Calculated properties

## SbTe2 (P-3m1)
r²SCAN+rVV10 results
Sb 5s orbital occupancy per atom: 1.8
antimony 5s band centre (filled states only, Fermi level at zero): -9.15 eV
Sb 5p orbital occupancy per atom: 2.8
Te 5s orbital occupancy per atom: 1.9
tellurium 5s band centre (filled states only, Fermi level at zero): -10.87 eV
Te 5p orbital occupancy per atom: 4.2

## yttrium scandium oxide (Y₃ScO₆) (R3̄, no. 148)
r2SCAN meta-GGA results
Y-site Vzz: -7.29 ×10²¹ V/m²
EFG asymmetry (Y): 0.31

## intermetallic LaMgPdZn₂ (Imm2, no. 44)
r2SCAN meta-GGA results
B0: 70 GPa

## Mn2FeF8 (I-42m)
r²SCAN+U results
lightness in the CIE L*a*b* color space: 31
a* coordinate in CIELAB color space: -8
colour coordinate b*: -17
chroma in the CIE L*a*b* colour space: 19

## tungsten molybdenum nickel boride (WMoNiB₂) (Imm2, no. 44)
r2SCAN meta-GGA results
real dielectric function ε1(633 nm): 5.9
imaginary part of the dielectric constant at a wavelength of 633 nm: 27

## ordered VI₀.₅Cl₂.₅ (P1, no. 1)
r²SCAN+U+rVV10 results
Bader volume averaged over V sites: 9.5 Å^3
Bader volume averaged over I sites: 42.9 Å^3
Bader volume averaged over Cl sites: 29.9 Å^3

## iridium palladium boride (IrPdB) (Fdd2, no. 43)
r2SCAN meta-GGA results
Pd-site Vzz: 1.88 ×10²¹ V/m²
EFG asymmetry (Pd): 0.56
unsigned quadrupole coupling constant (QCC) of Pd: 30.0 MHz
max. NQR freq. (Pd): 8.53 MHz
B-site Vzz: 0.84 ×10²¹ V/m²
EFG asymmetry (B): 1

## C₂₀H₁₈N₂O₆ (P1̄, no. 2)
r²SCAN+rVV10 shifted to the HSE06 gap results
computed E_onset − Eg: 0.10 eV
E_onset (direct absorption, α = 10/μm): 0.87 eV
limiting efficiency of a 0.5-micrometre-thick solar cell based on the direct absorption spectrum: 14.7 %

## francium gallium aluminum selenide (Fr₂GaAlSe₄) (C2, no. 5)
r2SCAN meta-GGA results
r2SCAN gap without SOC: 2.99 eV

## yttrium nickel phosphide (YNiP₂) (I4̄m2, no. 119)
r2SCAN meta-GGA results
absorption cross section per unit volume of a small sphere in water from 400 to 700 nm: 15 μm²/μm³
absorption cross section per unit volume of a small sphere in water from 700 to 1350 nm: 8.8 μm²/μm³

## nickel gold fluoride (NiAuF) (Cmc2₁, no. 36)
r2SCAN meta-GGA results
worst-axis ρ0λ: 111 ×10⁻¹⁶ Ω m²

## intermetallic La₂Co₂Zn (C2/c, no. 15)
r2SCAN meta-GGA results
magnetic moment: 0.00 μB per atom

## Hg3HfO2F6 (R-3m)
r²SCAN+rVV10 results
Hg 5d orbital occupancy per atom: 9.8
occupied Hg 5d band centre relative to the VBM: -4.90 eV
Hf 5d orbital occupancy per atom: 1.5
occupied Hf 5d band centre relative to the VBM: -5.25 eV
O 2p orbital occupancy per atom: 5.1
occupied O 2p band centre relative to the VBM: -2.31 eV

## palladium copper antimonide (Pd₆CuSb₂) (C2/m, no. 12)
r2SCAN meta-GGA results
lightness in the CIE L*a*b* color space: 77
a* coordinate in CIELAB color space: 2
colour coordinate b*: 5
chroma in the CIE L*a*b* colour space: 5

## intermetallic Fe₂Ni₃Rh (Cmmm, no. 65)
r2SCAN meta-GGA results
stiffness coefficient c44: 119 GPa
stiffness coefficient c55: 126 GPa
stiffness coefficient c66: 136 GPa

## Cs2CdI3Br (Immm)
r²SCAN+rVV10 results
effective electron mass in the b direction: 0.36 m0
a-axis electron effective mass: 0.42 m0
electron m* (∥ c): 0.92 m0

## Mg2Ir2Ga (P4/mbm)
r2SCAN meta-GGA results
unsigned quadrupole coupling constant (QCC) of Ga: 77.2 MHz
max. NQR freq. (Ga): 38.6 MHz

## rhodium copper telluride (Rh₂CuTe) (I4/mmm, no. 139)
r2SCAN meta-GGA results
remark: metallic, and in good metals electrons carry most of the heat
B/G ratio: 3.35
longitudinal wave velocity: 4.78 km/s
vt: 2.21 km/s
Debye-averaged speed of sound: 2.49 km/s
Debye temperature: 301 K
minimum lattice thermal conductivity κ_min: 0.84 W/(m K)

## lanthanum bismuth sulfide (LaBiS) (P4/nmm, no. 129)
r²SCAN+rVV10 results
minimum lanthanum–sulfur bond distance d_min: 2.87 Å
shortest Bi–Bi bond length: 3.03 Å

## K2Zn2AsP (P-6m2)
r²SCAN+rVV10 results
E(VB) − E(VB−1): 0.00 eV

## intermetallic Zr₃Zn₂ (P4/mmm, no. 123)
r2SCAN meta-GGA results
stiffness coefficient c11: 155 GPa
stiffness coefficient c12: 78.3 GPa
stiffness coefficient c13: 93.1 GPa
stiffness coefficient c33: 134 GPa
stiffness coefficient c44: 76.7 GPa
stiffness coefficient c66: 57.6 GPa

## Fe₂BaGeN₂ (P2₁/m, no. 11)
r2SCAN meta-GGA results
orbital-resolved DOS at EF for Ba 5d (eV⁻¹ per Ba atom): 0.10
orbital-resolved DOS at EF for Fe 3d (eV⁻¹ per Fe atom): 0.39
orbital-resolved DOS at EF for Ge 4s (eV⁻¹ per Ge atom): 0.028
orbital-resolved DOS at EF for Ge 4p (eV⁻¹ per Ge atom): 0.23
orbital-resolved DOS at EF for N 2p (eV⁻¹ per N atom): 0.13

## GeTeSe (P21/m)
r²SCAN+rVV10 results
DOS at the Fermi level: 0.028 per eV per atom

## Ca2AuP (R3m)
r²SCAN+rVV10 shifted to the HSE06 gap results
n∞: 3.23
electronic dielectric constant: 10.4
n(589 nm): 3.07
birefringence Δn at long wavelengths: 0.751
optical anisotropy Δn (589 nm): 0.353
E_onset (direct absorption, α = 1/μm): 1.12 eV